DFT results

Q: What does PBE0-D3(BJ) give for gaseous Co(mmp)2 (mmp: 1-methoxy-2-methyl-2-propoxo) (remark: a ground state's spin is unsure)?
A: The energy of the broken-symmetry doublet relative to the quartet is 26.4 kJ/mol.